Calculated properties

- 2H-CuInO<sub>2</sub>, Pb atom occupying an In lattice site, 1/8 substitution: PET-OMat-S+D3(BJ) (machine-learned potential) substitution energy 2.06 eV
- SnPtSe4 in P-3m1, Bi substituting for Pt, 1 in 4: r2SCAN+rVV10 (remark: doubtful: it includes the strain energy of another functional's geometry) substitution energy 1.32 eV
- ZrTiPt<sub>2</sub>Si<sub>2</sub> in Pmn2<sub>1</sub>, no. 31, Sn atom occupying a Si lattice site (next to 4 Pt, 3 Ti and 2 Zr), 1/8 substitution: PBE (remark: doubtful: it includes the strain energy of another functional's geometry) substitution energy 1.99 eV
- W2CuAl5 in Cmmm, Ni substituting for Cu, under +1.6% of biaxial strain in the (110) plane, 1 in 4: PET-OMat-S (machine-learned potential) substitution energy -0.02 eV
- Sc<sub>2</sub>InGaO<sub>6</sub> in R3, no. 146, Cd atom occupying a Ga lattice site, 1/4 substitution: r²SCAN substitution energy 3.99 eV
- D0c Pt<sub>3</sub>Al, Cd atom occupying an Al lattice site, 1/8 substitution: PBE (remark: doubtful) substitution energy 2.44 eV
- TaSiC2 in P3m1, Nb substituting for Ta (site 1 of 4), 1 in 12: PBE (remark: doubtful: it includes the strain energy of another functional's geometry) substitution energy 0.17 eV
- Hf<sub>2</sub>CH in R-3m, no. 166, N atom occupying a C lattice site, 1/7 substitution: PBEsol substitution energy -1.78 eV
- Mo, substitutional Hf impurity, 1/32 substitution: PET-OMat-S (machine-learned potential) substitution energy -0.43 eV
- 2H-SiGe, Sb atom occupying a Ge lattice site, 1/18 substitution: LDA (remark: doubtful: it includes the strain energy of another functional's geometry) substitution energy 1.08 eV
- HfSn<sub>4</sub>S<sub>7</sub>Se<sub>3</sub> in P1, no. 1, P atom occupying a Se lattice site (site 1 of 3), 1/6 substitution: PBE+D3(BJ) substitution energy 1.83 eV
- BaMgMnO<sub>3</sub> in C2, no. 5, Ga atom occupying a Mg lattice site, 1/6 substitution: PBE substitution energy 3.46 eV
- GaAlN<sub>2</sub> in P3m1, no. 156, C atom occupying a N lattice site (next to 1 Al and 3 Ga), 1/18 substitution: PBEsol substitution energy 4.19 eV
- GeBi<sub>2</sub>Se<sub>4</sub> in R3m, no. 160, Li atom occupying a Ge lattice site, 1/4 substitution: rev-vdW-DF2 (remark: doubtful) substitution energy -1.09 eV
- thortveitite-type Y<sub>2</sub>Si<sub>2</sub>O<sub>7</sub>, Al atom occupying a Si lattice site, 1/6 substitution: PBEsol substitution energy 2.80 eV
- BaSi2 in Pnma, P substituting for Si (site 3 of 3), 1 in 16: PET-OMat-S+D3(BJ) (machine-learned potential) substitution energy -0.72 eV
- SnSi<sub>5</sub>C<sub>6</sub> in P3m1, no. 156, In atom occupying a Sn lattice site, 1/4 substitution: PBE+D3(BJ) (remark: doubtful: it includes the strain energy of another functional's geometry) substitution energy 0.72 eV
- BP, Al atom occupying a B lattice site in a sheet, 1/16 substitution: PBE substitution energy 1.16 eV
- In2GaAl2P5 in Cm, Sb substituting for P (site 3 of 5), 1 in 15: LAK (remark: doubtful: it includes the strain energy of another functional's geometry) substitution energy 0.92 eV
- HfZrCu2Si4 in P4mm, Ge substituting for Si (site 1 of 3), 1 in 16: PBE substitution energy 0.19 eV
- Cd<sub>3</sub>Se<sub>2</sub>Te in P3m1, no. 156, S atom occupying a Se lattice site (site 1 of 2), 1/18 substitution: MACE-MPA-0+D3(BJ) (machine-learned potential) substitution energy -0.09 eV
- Pd, substitutional Au impurity, 1/27 substitution: SevenNet-l3i5 (machine-learned potential) substitution energy -0.28 eV
- InAlSb<sub>2</sub> in R3m, no. 160, Si atom occupying a Sb lattice site (next to 3 Al and 1 In), 1/14 substitution: r²SCAN (remark: doubtful) substitution energy 1.22 eV
- Li<sub>4</sub>NaF<sub>5</sub> in I4/mmm, no. 139, Zn atom occupying a Li lattice site (site 1 of 2), 1/20 substitution: PBEsol substitution energy 4.99 eV
- GeSi<sub>7</sub> in P-4m2, no. 115, B atom occupying a Si lattice site (site 4 of 4), -3% biaxial strain in the (001) plane, 1/28 doping: PET-MAD-S 1.6 (machine-learned potential) substitution energy 0.34 eV
- Ba<sub>2</sub>TiNbO<sub>6</sub> in P4/mmm, no. 123, Sn atom occupying a Ti lattice site, 1/4 substitution: PBE substitution energy 4.96 eV
- ZnCdIn<sub>4</sub>O<sub>8</sub> in I-4m2, no. 119, Sn atom occupying an In lattice site, 1/8 substitution: SevenNet-l3i5 (machine-learned potential) substitution energy 0.13 eV
- NbSn2S6 in P-3m1, Cl substituting for S (site 1 of 3), 1 in 24: rVV10 substitution energy -0.33 eV
- In<sub>5</sub>GaAlN<sub>7</sub> in Cm, no. 8, As atom occupying a N lattice site (site 2 of 7), 1/21 substitution: optB88-vdW (remark: doubtful: it includes the strain energy of another functional's geometry) substitution energy 1.86 eV
- wurtzite GaAs in P6<sub>3</sub>mc, no. 186, Pb atom occupying a Ga lattice site, 1/24 substitution: r²SCAN (remark: doubtful: it includes the strain energy of another functional's geometry) substitution energy 1.93 eV
- LaB<sub>6</sub> in Pm-3m, no. 221, Zr atom occupying a La lattice site, 1/4 substitution: PBE (remark: doubtful: it includes the strain energy of another functional's geometry) substitution energy 2.87 eV
- NbMo3C2N2 in P3m1, P substituting for C (next to 6 Mo), 1 in 8: r²SCAN substitution energy 0.31 eV